First-principles data

- amorphous Cu50Ta50, without spin: PBEsol on rescaled r2SCAN cells (remark: not checked against measurements; a learned potential made the glass) volumetric mass density 13.75 g/cm3
- In/Gd co-substituted wurtzite AlN with cation-site fractions of 16.7% In and 16.7% Gd, stress-free, one quasi-random Al32In8Gd8N48 cell: r2SCAN+rVV10 crystal density 5.224 g/cm3, effective polar phonon frequency perpendicular to c 553 cm-1, ω_eff,∥ of the polar phonons (∥ c) 498 cm-1
- polar orthorhombic (Pca21) ZrO2 with Gd on 12.5% of the cation sites, Ge on 6.25% of the cation sites and compensating vacancies on 3.12% of the O sites, stress-free, one quasi-random Zr26Gd4Ge2O62 cell: r2SCAN+rVV10 (remark: the polar phase is strongly distorted) crystal density 6.210 g/cm3, effective frequency of the polar lattice vibrations 251 cm-1
- monoclinic (P21/c) HfO2 with Y on 6.25% and Gd on 6.25% of cation sites and compensating vacancies on 3.12% of O sites, stress-free, one quasi-random Hf28Y2Gd2O62 cell: r2SCAN+rVV10 crystal density 9.600 g/cm3, effective frequency of the polar lattice vibrations 334 cm-1
- phosphorus-substituted Al0.67Sc0.33N in the wurtzite structure at an anion-site concentration of 4.17%, stress-free, one quasi-random Al32Sc16P2N46 cell: r2SCAN+rVV10 crystal density 3.347 g/cm3, effective polar phonon frequency perpendicular to c 593 cm-1, ω_eff,∥ of the polar phonons (∥ c) 496 cm-1
- Ce-doped m-HfO2 (P21/c), 12.5 cat% Ce, stress-free, one quasi-random Hf28Ce4O64 cell: r2SCAN+rVV10 crystal density 9.658 g/cm3, effective frequency of the polar lattice vibrations 329 cm-1
- La/Ta co-substituted Pca2₁ ZrO2 (La on 6.25% of cation sites, Ta on 6.25% of cation sites), (001) film at -2% biaxial strain, one quasi-random Zr28La2Ta2O64 cell: r2SCAN+rVV10 crystal density 6.515 g/cm3, effective frequency of the polar lattice vibrations 305 cm-1
- monoclinic (P21/c) ZrO2 with S on 3.12% of the anion sites, stress-free, Zr32O62S2 cell: r2SCAN+rVV10 crystal density 5.853 g/cm3, effective frequency of the polar lattice vibrations 335 cm-1
- crystalline Zr(C5H5)2Cl2, molecular crystal, space group P-1, 4 formula units per primitive cell: rev-vdW-DF2 ρ_calc 1.863 g/cm3, lowest optical phonon frequency at Γ 25 cm-1
- P21/c ZrO2 with 12.5% of the cations replaced by Sc, charge-balanced by O vacancies at 3.12% site concentration, stress-free, one quasi-random Zr28Sc4O62 cell: r2SCAN+rVV10 crystal density 5.523 g/cm3, effective frequency of the polar lattice vibrations 350 cm-1
- cubic rhodium (Rh) in Fm-3m, no. 225, C atoms randomly occupying interstitial sites, 12.0 per 100 lattice sites: DFT (PBEsol) crystal density 12.0 g/cm3, (V − V_perfect)/V_perfect at equal number of lattice sites (uncertainty ≥ 0.5 pp) 7.2 %
- solid W(C6H5O)6 (C6H5O has SMILES [O-]c1ccccc1), molecular crystal, space group P21/c, 4 formula units per primitive cell: rev-vdW-DF2 ρ_calc 1.668 g/cm3, unit cell dimension along the unique axis 16.109 Å
- solid Zr(C5H5)2(Me)Cl, molecular crystal, space group P21/c, 4 formula units per primitive cell, an ordered model of a disordered crystal: rev-vdW-DF2 ρ_calc 1.705 g/cm3, unit cell dimension along the unique axis 11.754 Å
- orthorhombic Ru2Si in Pnma, no. 62, randomly distributed Ru vacancies, 6.2 per 100 lattice sites, or 9% of the Ru sites: DFT (PBEsol) crystal density 9.32 g/cm3, (V − V_perfect)/V_perfect at equal number of lattice sites (uncertainty ≥ 0.5 pp) -2.4 %
- orthorhombic iridium monosilicide (IrSi) in Pnma, no. 62, site-exchange disorder, long-range order parameter 0.50, where 1 is ordered and 0 random: DFT (PBEsol) (remark: the lattice partly rebuilt itself on relaxing; a cell changed shape, which a film might not allow; not fully relaxed) crystal density 12.5 g/cm3, (V − V_perfect)/V_perfect at equal number of lattice sites (uncertainty ≥ 0.5 pp) 4.3 %
- monoclinic (P21/c) HfO2 with La on 6.25% and Y on 6.25% of cation sites and compensating vacancies on 3.12% of O sites, stress-free, one quasi-random Hf28La2Y2O62 cell: r2SCAN+rVV10 crystal density 9.531 g/cm3, effective frequency of the polar lattice vibrations 321 cm-1
- solid Al(thf)Cl3, molecular crystal, space group P21, hypothetical packing copied from the Ga analogue: rev-vdW-DF2 ρ_calc 1.578 g/cm3, unit cell dimension along the unique axis 10.317 Å, lowest optical phonon frequency at Γ 28 cm-1
- Zn/Si co-substituted wurtzite Al0.75Sc0.25N with cation-site fractions of 8.33% Zn and 8.33% Si, stress-free, one quasi-random Al28Sc12Si4Zn4N48 cell: r2SCAN+rVV10 crystal density 3.610 g/cm3, effective polar phonon frequency perpendicular to c 606 cm-1, ω_eff,∥ of the polar phonons (∥ c) 500 cm-1
- wurtzite-structure Al0.75Sc0.25N with 50% of its cation sites occupied by Ga, stress-free, one quasi-random Ga24Sc12Al12N48 cell: r2SCAN+rVV10 crystal density 4.728 g/cm3, effective polar phonon frequency perpendicular to c 569 cm-1, ω_eff,∥ of the polar phonons (∥ c) 496 cm-1
- P42/nmc-phase Hf0.5Zr0.5O2 whose cation sites are 3.12% Zn and whose O sites are 1.56% vacant, the vacancies compensating the dopant, clamped to the polar phase's (001) plane at -2% biaxial strain, in its own lowest orientation, one quasi-random Zr16Hf15ZnO63 cell: r2SCAN+rVV10 crystal density 8.191 g/cm3, effective frequency of the polar lattice vibrations 197 cm-1
- Hf0.5Zr0.5O2:Mg (Pca2₁, 3.12% cation-site substitution, 1.56% of O sites vacant for charge balance), (111) film at -1% biaxial strain, one quasi-random Zr16Hf15MgO63 cell: r2SCAN+rVV10 crystal density 8.088 g/cm3, effective frequency of the polar lattice vibrations 313 cm-1